Calculated properties

Hf1 S6 Sn1 Ti1, neutral S-site vacancy (site 1 of 2) in a sheet, cell size N_atoms = 36 by HSE06 => computed largest eigenvalue gap in the neighborhood of the Fermi level 1.165 eV, computed HOMO-LUMO energy gap ΔEHL 1.165 eV
Au2 Cu3 Zn3 (Pmmm), neutral Au-site vacancy, cell size N_atoms = 32 by r2SCAN => average outward displacement of the defect's nearest neighbors -0.065 Å, maximum host-atom displacement 0.154 Å
Fe4 Os1 Ru3 Sn4 Zr4 (P-43m) by OFR2 (remark: doubtful: it includes the strain energy of another functional's geometry) => mixing enthalpy with respect to P-43m ZrRuFeSn and P-43m ZrOsFeSn 1.370 meV per atom
Cr1 Ru3 (Imm2) by TM => mean density of states in a window of roughly ±0.4 eV centred on EF 0.979 states/eV per atom
Cs1 Mo3 S3 (P63/m), Ti substitutional on Mo, substitution level 1/12 by PBEsol (remark: doubtful: the moment doesn't fit the electron count, so bands are partly filled on this k-mesh) => total spin moment ms of the cell 0.666 Bohr magnetons, maximum site-projected spin moment 0.204 Bohr magnetons
double perovskite Ba2YMoO6, La substitutional on Y, substitution level 1/4 by r2SCAN => mean density of states in a window of roughly ±0.4 eV centred on EF 0.397 states/eV per atom
ordered InTe0.375Se0.5S0.125 (P3m1), Br substitutional on Se (site 3 of 4), substitution level 1/12 by r²SCAN+D3(BJ) (remark: doubtful) => substitution energy E_sub 0.8 eV
VSnO4 (I41md), (110) surface, 6.9 Å film by r2SCAN => surface energy γ 1.1 J/m2
Cl2 F2 Tc1 (Cmmm) by HISS => mean density of states in a window of roughly ±0.4 eV centred on EF 0.334 states/eV per atom
double perovskite La2CoPtO6, In substitutional on Co, substitution level 1/4 by r2SCAN => total spin moment ms of the cell 8 Bohr magnetons, maximum site-projected spin moment 2.557 Bohr magnetons
ordered Zn0.5Cd0.25Hg0.25Te0.5Se0.5 (C2) by HSE06 => heat of formation -0.6 eV atom⁻¹
Ba1 Co1 O6 Os1 (P312) by r2SCAN => maximum site-projected spin moment 0.532 Bohr magnetons
MoNiB2 (P21/m), (010) surface, 9.1 Å film by mBEEF => mean density of states in a window of roughly ±0.2 eV centred on EF 0.334 states/eV per atom
Al1 As1 Ge1 Sr2 (P21/m) by HISS => computed Eg^dir 1.214 eV, harmonic average of the effective mass of holes over crystal directions 0.226 m₀
Ni1 Pt2 (I4/mmm), (001) surface plane, 22.0 Å thick by r2SCAN => magnetic moment per atom 0.6 μB/atom
Ge1 Te2 Y3 (Immm), (100) surface plane, 8.4 Å thick by SOGGA => work function 3.4 eV